## a single Al adatom at a close-packed step of Al(100)
transition-state theory on RPBE with r2SCAN+rVV10's prefactor results
remark: the same calculation in r2SCAN+rVV10 missed its lab check on barriers; the prefactor is assumed, and may be tenfold off
rate per path of descending the step by exchange (25 °C): 3.2e+07 s⁻¹
rate per path of descending the step by exchange (100 °C): 4e+08 s⁻¹
rate per path of descending the step by exchange (250 °C): 6.9e+09 s⁻¹
rate per path of descending the step by exchange (400 °C): 3.3e+10 s⁻¹

## lone rhodium adatom at an A step on Rh(111) whose edge has nickel in every second site
transition-state theory on PBEsol results
remark: the same calculation in r2SCAN+rVV10 missed its lab check on barriers; the added element's arrangement is assumed; the prefactor is assumed, and may be tenfold off
rate per path of descending the step by exchange (25 °C): 2.3e+08 s⁻¹
rate per path of descending the step by exchange (100 °C): 1.5e+09 s⁻¹
rate per path of descending the step by exchange (250 °C): 1.2e+10 s⁻¹
rate per path of descending the step by exchange (400 °C): 4e+10 s⁻¹

## single Ir adatom at a B-type step on Ir(111) with Ti in every other edge site
transition-state theory on RPBE with r2SCAN+rVV10's prefactor results
remark: the same calculation in r2SCAN+rVV10 missed its lab check on barriers; the adatom is metastable, as it's lower once it enters or rearranges the surface; the added element's arrangement is assumed; the prefactor is assumed, and may be tenfold off
rate per path of descending the step by exchange (25 °C): 1.6e+09 s⁻¹
rate per path of descending the step by exchange (100 °C): 7.1e+09 s⁻¹
rate per path of descending the step by exchange (250 °C): 3.8e+10 s⁻¹
rate per path of descending the step by exchange (400 °C): 9.8e+10 s⁻¹

## single adsorbed Ru atom at a B step on Ru(0001) with a triangular microfacet and an ordered Co in every third edge site
transition-state theory on PBEsol results
remark: the same calculation in r2SCAN+rVV10 missed its lab check on barriers; functionals disagree on its spin; the added element's arrangement is assumed; the prefactor is assumed, and may be tenfold off
rate per path of descending the step by exchange (25 °C): 690000 s⁻¹
rate per path of descending the step by exchange (100 °C): 1.5e+07 s⁻¹
rate per path of descending the step by exchange (250 °C): 5.3e+08 s⁻¹
rate per path of descending the step by exchange (400 °C): 3.7e+09 s⁻¹

## isolated Ru adatom at the A-type step (square microfacet) of Pt(111)
transition-state theory on RPBE with PBEsol's prefactor results
remark: the same calculation in r2SCAN+rVV10 missed its lab check on barriers; the adatom is metastable, as it's lower once it enters or rearranges the surface; the prefactor is assumed, and may be tenfold off; only a scale, as the barrier is under 3 kT
rate per path of descending the step by exchange (400 °C): 2.1e+11 s⁻¹

## a single Cu adatom at a B step (with a triangular microfacet) of Cu(111)
transition-state theory on PBEsol with r2SCAN+rVV10's prefactor results
remark: the same calculation in r2SCAN+rVV10 missed its lab check on barriers; the prefactor is assumed, and may be tenfold off
rate per path of descending the step by exchange (25 °C): 4.1e+08 s⁻¹
rate per path of descending the step by exchange (100 °C): 2.2e+09 s⁻¹
rate per path of descending the step by exchange (250 °C): 1.6e+10 s⁻¹
rate per path of descending the step by exchange (400 °C): 4.6e+10 s⁻¹

## a single Ni adatom at an A step (with a square microfacet) of Ni(111)
transition-state theory on RPBE results
remark: the same calculation in r2SCAN+rVV10 missed its lab check on barriers; the prefactor is assumed, and may be tenfold off
rate per path of descending the step by exchange (25 °C): 310000 s⁻¹
rate per path of descending the step by exchange (100 °C): 7.5e+06 s⁻¹
rate per path of descending the step by exchange (250 °C): 2.8e+08 s⁻¹
rate per path of descending the step by exchange (400 °C): 2.1e+09 s⁻¹

## Pd monomer at an A step, the kind with square microfacets, on Pd(111)
transition-state theory on RPBE with PBEsol's prefactor results
remark: the same calculation in r2SCAN+rVV10 missed its lab check on barriers; the slab's magnetism may be an artefact; the prefactor is assumed, and may be tenfold off
rate per path of descending the step by exchange (25 °C): 150000 s⁻¹
rate per path of descending the step by exchange (100 °C): 4e+06 s⁻¹
rate per path of descending the step by exchange (250 °C): 1.7e+08 s⁻¹
rate per path of descending the step by exchange (400 °C): 1.4e+09 s⁻¹

## single Sb adatom at a close-packed step of Mo(110)
transition-state theory on r2SCAN+rVV10 results
remark: this method missed its lab check on barriers; the slab's magnetism may be an artefact; the prefactor is assumed, and may be tenfold off
rate per path of descending the step by exchange (25 °C): 5.8e-06 s⁻¹
rate per path of descending the step by exchange (100 °C): 0.019 s⁻¹
rate per path of descending the step by exchange (250 °C): 200 s⁻¹
rate per path of descending the step by exchange (400 °C): 33000 s⁻¹

## isolated Ta adatom at the A-type step (square microfacet) of Co(0001)
transition-state theory on RPBE results
remark: the same calculation in r2SCAN+rVV10 missed its lab check on barriers; the prefactor is assumed, and may be tenfold off; only a scale, as the barrier is under 3 kT
rate per path of descending the step by exchange (400 °C): 1.5e+11 s⁻¹

## single Ru adatom at a close-packed step of Ta(110)
transition-state theory on PBEsol results
remark: the same calculation in r2SCAN+rVV10 missed its lab check on barriers; the prefactor is assumed, and may be tenfold off
rate per path of descending the step by exchange (25 °C): 1.6 s⁻¹
rate per path of descending the step by exchange (100 °C): 400 s⁻¹
rate per path of descending the step by exchange (250 °C): 230000 s⁻¹
rate per path of descending the step by exchange (400 °C): 7.5e+06 s⁻¹

## Re monomer at an A step, the kind with square microfacets, on Re(0001)
transition-state theory on RPBE with r2SCAN+rVV10's prefactor results
remark: the same calculation in r2SCAN+rVV10 missed its lab check on barriers; the prefactor is assumed, and may be tenfold off
rate per path of descending the step by exchange (25 °C): 0.0060 s⁻¹
rate per path of descending the step by exchange (100 °C): 5.3 s⁻¹
rate per path of descending the step by exchange (250 °C): 12000 s⁻¹
rate per path of descending the step by exchange (400 °C): 900000 s⁻¹